crystal	space group	case	method	remark	result	measured
Pt2B	P4/mmm	-	PET-OMat-S (machine-learned potential)	-	enthalpy of formation -0.07 eV atom⁻¹	-
Lu3O4Br	P4/mmm	-	DFT (r2SCAN)	-	atomic volume 16.4 Å³/atom	-
Ni4ZrSb	F-43m	(001) plane strained biaxially by +1.2%	HSE03	-	theoretical band-gap energy 0.00 eV	-
W2NbS5Te	P3m1	-	HSE06+D3(BJ)	-	atomic volume 18.0 Å³/atom	-
ordered InP0.5As0.5	Pm	-	vdW-DF-cx	-	theoretical band-gap energy 0.00 eV	-
AuMgSb	F-43m	(001) plane strained biaxially by -1%	DFT (r2SCAN)	-	ρ_calc 8.465 g cm⁻³; average nearest-neighbor distance 2.796 angstrom; shortest Au–neighbor distance in the first coordination shell 2.796 angstrom; longest center-to-vertex distance in the Au coordination polyhedron 2.796 angstrom; (001) out-of-plane strain 1.275 %	-
Pb2GeO4	I4/mmm	-	HSE06+BSE	-	optical reflectance for 589 nm light 22.49 %; refractive index at 589 nm 2.804	-
Co3Mo	P-6m2	-	MVS	-	net magnetic moment μ 1.20 μB per atom	-
Rb2FeO4	Cmcm	spins alternating (001) planes	DFT-PBEsol	-	ρ_calc 3.532 g cm⁻³; average nearest-neighbor distance 1.995 angstrom	-
FeMoTa2	Fm-3m	-	DFT (r2SCAN)	-	elastic tensor component C44 93.22 GPa; VRH Poisson's ratio 0.291; longitudinal wave velocity of the polycrystalline aggregate 5.355 km/s; transverse acoustic velocity vT in polycrystalline form 2.905 km/s; Debye characteristic temperature from elastic data 388.1 K	-
ordered Mg0.5Cd0.5TlF3	P4/mmm	pressure: 3 GPa	hybrid DFT (HSE06)	-	unit cell dimension a 4.258 angstrom; c-axis length 8.410 angstrom; ρ_calc 7.181 g cm⁻³; average nearest-neighbor distance 2.225 angstrom; shortest F–neighbor distance in the first coordination shell 1.917 angstrom; longest center-to-vertex distance in the F coordination polyhedron 2.129 angstrom	-
Sn3Si6C	Imm2	-	mBEEF	doubtful: it includes the strain energy of another functional's geometry	enthalpy of formation 0.40 eV atom⁻¹	-
chalcopyrite-type CuPN2	-	-	mTASK	-	optical absorption threshold at 10 per micron 3.924 eV; optical reflectance for 589 nm light 16.44 %; refractive index at 589 nm 2.364; extinction coefficient at 589 nm 0.000; refractive index at 193 nm 2.209; extinction coefficient at 193 nm 0.868	-
CaSiN2	P4/nmm	-	r2SCANh	-	theoretical band-gap energy 1.66 eV	CaSiN2 (orthorhombic, Pbca): optical gap 4.16 eV (approximate value, diffuse reflection spectrum)
C10H16N2O3S4	C2/c	-	PBEsol+D3	-	theoretical band-gap energy 2.80 eV	-
Cu3GeO4	I-42m	-	DFT (LDA)	-	DOS within ~0.2 eV of EF 0.750 states/eV per atom; spin polarization ratio near the Fermi energy -51.57 %; max. atomic spin moment ms 0.253 μ_B	-
AlZnPSe	R3m	-	MACE-MPA-0 (machine-learned potential)	-	elastic tensor component C44 28.07 GPa; VRH Poisson's ratio 0.309; longitudinal wave velocity of the polycrystalline aggregate 5.566 km/s; transverse acoustic velocity vT in polycrystalline form 2.924 km/s; Debye characteristic temperature from elastic data 347.2 K	-
NiLiRb2F6	Fm-3m	alternating spin-up and spin-down (001) planes	DFT-PBEsol	doubtful: the cells may differ in a second way, such as a distortion that only some of them made, so their differences needn't come from the stated change	max. atomic spin moment ms 0.764 μ_B; relative energy E_rel (FM-initialized state taken as zero) -10.33 meV per Ni atom	-
ScNbO4	Cmmm	-	DFT (r2SCAN)	-	enthalpy of formation -3.25 eV atom⁻¹	-
Ba3Ag2Bi4	C2/m	-	DFT-PBEsol	-	DOS within ~0.2 eV of EF 0.311 states/eV per atom; Hill shear modulus 15.21 GPa; Young's modulus (Voigt–Reuss–Hill average) 39.83 GPa; VRH Poisson's ratio 0.310; longitudinal wave velocity of the polycrystalline aggregate 2.641 km/s; transverse acoustic velocity vT in polycrystalline form 1.387 km/s	-
PtVSe3Te	Cm	(100) plane strained biaxially by +2%	rev-vdW-DF2	doubtful: the average over energy may be far from the value at the Fermi level itself, and can even change the other way	DOS within ~0.2 eV of EF 0.447 states/eV per atom; spin polarization ratio near the Fermi energy 47.00 %	-
CoMn7	R-3m	-	MEAM (force field)	-	atomic volume 12.2 Å³/atom	-
ordered Hg0.25Zn0.75S0.5Se0.5	R3m	(0001) plane strained biaxially by +2%	MACE-MPA-0 (machine-learned potential)	-	atomic volume 24.1 Å³/atom	-
SnNi6Ca2C	R-3m	-	DFT (r2SCAN)	-	atomic volume 15.0 Å³/atom	-
AgSb2Br12	P-1	(001) plane strained biaxially by +2.4%, remaining dimensions unchanged	HSE06+D3(BJ)	-	DOS within ~0.4 eV of EF 0.213 states/eV per atom	-
RhW	Amm2	-	DFT (r2SCAN)	-	DOS within ~0.4 eV of EF 0.696 states/eV per atom; highest phonon frequency at q = 0 for the cell used in the calculation 232.8 cm-1	-
WNbSe5	P21/m	-	rev-vdW-DF2	-	DOS within ~0.4 eV of EF 0.236 states/eV per atom	-
MnMgSe2	P-4m2	-	TASK	-	hole effective mass mh* harmonically averaged over directions 0.547 m0; max. atomic spin moment ms 4.465 μ_B	-
SbGa3N2As2	Cm	at 3 GPa	DFT (r2SCAN)	-	DOS within ~0.2 eV of EF 0.193 states/eV per atom	-
B2 AlIr	Pm-3m	-	DFT (r2SCAN)	-	bulk modulus K 252 GPa	-
Pb3SeTe2	P-3m1	-	rSCAN	-	atomic volume 32.8 Å³/atom	-
FeCoPd4	P21/m	-	DFT (r2SCAN)	-	ρ_calc 10.66 g cm⁻³; average nearest-neighbor distance 2.639 angstrom; unit cell dimension a 4.704 angstrom; lattice constant b 5.407 angstrom; c-axis length 6.620 angstrom; conventional unit-cell parameter β 91.22 °	-